Computed values

- a-InGaO (In:Ga = 1:1), Ga atom (neighbours O at 1.82, 1.89 and 1.93 Å; H at 1.56 Å; nearest metal Ga at 2.88 Å; 1.56 Å from the defect) at an O vacancy holding one H (charge +1; as H on metal; the missing O was bonded to 2 In and 2 Ga; nearest metals In at 2.2 Å, Ga at 2.4 Å, Ga at 2.4 Å, In at 2.8 Å and Ga at 3.4 Å): HSE06 on r2SCAN geometries (remark: such values missed their lab check; a learned potential made the glass) ⁷¹Ga C_Q 26.8 MHz, EFG asymmetry parameter η 0.87
- amorphous InGaZnO4 (cooled at 3 K/ps), Ga atom (bonded to 4 O; 3.58 Å from the defect) at an O vacancy (charge +2; the missing O was bonded to 1 In, 1 Ga and 2 Zn; nearest metals Zn at 2.1 Å, In at 2.2 Å, Zn at 2.3 Å, Ga at 2.6 Å and Ga at 3.6 Å): r2SCAN (remark: such values missed their lab check; a learned potential made the glass; includes a lasting rearrangement of the glass) ⁷¹Ga C_Q -6.3 MHz, EFG asymmetry parameter η 0.42
- a-InGaO (In:Ga = 2:1), Ga atom (bonded to 4 O; 3.25 Å from the defect) at interstitial H (charge -1; as H on metal; nearest metals In at 1.9 Å, In at 2.0 Å, In at 2.4 Å, Ga at 2.7 Å and Ga at 3.2 Å): LAK on r2SCAN geometries (remark: such values missed their lab check; a learned potential made the glass; usually not the lowest form at this charge; the sign means little, as η is near 1) ⁷¹Ga C_Q 8.9 MHz
- amorphous In-Ga-Zn oxide (In:Ga:Zn = 3:1:2), Ga atom (bonded to 4 O; 3.40 Å from the defect) at interstitial H (charge -1; as H on metal; nearest metals Zn at 1.6 Å, Zn at 1.7 Å, Ga at 3.1 Å, In at 3.3 Å and In at 3.3 Å): LAK on r2SCAN geometries (remark: such values missed their lab check; a learned potential made the glass; usually not the lowest form at this charge) ⁷¹Ga C_Q 10.6 MHz
- a-In–Ga–Zn–O with cation ratio In:Ga:Zn = 1:1:2, Ga atom (bonded to 4 O at 1.75 to 1.94 Å), no defects, quench #6: HSE06 on r2SCAN geometries (remark: such values missed their lab check; a learned potential made the glass) ⁷¹Ga C_Q -35.2 MHz
- non-crystalline Ga2O3, Ga atom (bonded to 5 O; 3.86 Å from the defect) at an O vacancy (charge 0; the missing O was bonded to 3 Ga; nearest metals Ga at 1.5 Å, Ga at 1.7 Å, Ga at 2.0 Å, Ga at 2.8 Å and Ga at 3.1 Å): LAK on r2SCAN geometries (remark: such values missed their lab check; a learned potential made the glass; the sign means little, as η is near 1) ⁷¹Ga C_Q -14.0 MHz
- a-In–Ga–Zn–O with cation ratio In:Ga:Zn = 1:2:1, Ga atom (bonded to 4 O; 2.60 Å from the defect) at an O vacancy (charge +2; the missing O was bonded to 2 Ga and 1 Zn; nearest metals Zn at 2.2 Å, Ga at 2.3 Å, Ga at 2.6 Å, Zn at 3.3 Å and Zn at 3.5 Å): LAK on r2SCAN geometries (remark: such values missed their lab check; a learned potential made the glass) ⁷¹Ga C_Q 30.5 MHz
- a-In–Ga–Zn–O with cation ratio In:Ga:Zn = 1:3:2, Ga atom (bonded to 5 O; 3.18 Å from the defect) at an O vacancy holding one H (charge -1; as H on metal; the missing O was bonded to 1 Ga and 3 Zn; nearest metals Ga at 1.6 Å, Zn at 1.6 Å, Ga at 2.0 Å, Ga at 3.2 Å and Ga at 3.3 Å): HSE06 on r2SCAN geometries (remark: such values missed their lab check; a learned potential made the glass; it may ionize in a larger cell; metals trap two of the electrons, and in HSE06 such forms are almost never as stable as charge +1) ⁷¹Ga C_Q 18.0 MHz
- a-In–Ga–Zn–O with cation ratio In:Ga:Zn = 2:3:1, Ga atom (bonded to 4 O at 1.84 to 1.86 Å), no defects, quench #1: r2SCAN with semicore states (remark: such values missed their lab check; a learned potential made the glass) ⁷¹Ga C_Q -7.8 MHz
- a-InGaO (In:Ga = 1:5), Ga atom (bonded to 4 O at 1.84 to 1.90 Å), no defects, quench #1: r2SCAN (remark: such values missed their lab check; a learned potential made the glass) ⁷¹Ga C_Q 20.5 MHz, EFG asymmetry parameter η 0.15
- a-GaZnO (Ga:Zn = 1:2), Ga atom (bonded to 4 O; 3.09 Å from the defect) at interstitial H (charge +1; as a hydroxyl; nearest metals Zn at 2.5 Å, Zn at 2.7 Å, Zn at 2.8 Å, Ga at 2.8 Å and Ga at 3.1 Å): HSE06 on r2SCAN geometries (remark: such values missed their lab check; a learned potential made the glass; includes a lasting rearrangement of the glass) ⁷¹Ga C_Q -17.4 MHz
- a-InGaO (In:Ga = 3:1), Ga atom (bonded to 5 O at 1.85 to 2.03 Å), no defects, quench #4: LAK on r2SCAN geometries (remark: such values missed their lab check; a learned potential made the glass; the sign means little, as η is near 1) ⁷¹Ga C_Q -6.1 MHz